DFT results

compound  space group  theory  formation energy from the elements [eV per atom]
BiLuMg$_{2}$O$_{6}$  No. 146  PBEsol  -2.4